Calculated properties

When an O atom (bonded to 3 In and 1 Ga; 2.89 Å from the defect) at an O vacancy holding one H (charge +1; as H on metal; the missing O was bonded to 1 In and 3 Ga; nearest metals Ga at 2.0 Å, Ga at 2.3 Å, Ga at 2.4 Å, In at 2.5 Å and Ga at 3.7 Å) in amorphous InGaZnO4 is calculated with DFT (r2SCAN) (remark: such values missed their lab check; a learned potential made the glass; the sign means little, as η is near 1), the oxygen-17 quadrupolar coupling C_Q is -2.72 MHz and the η_Q is 0.96.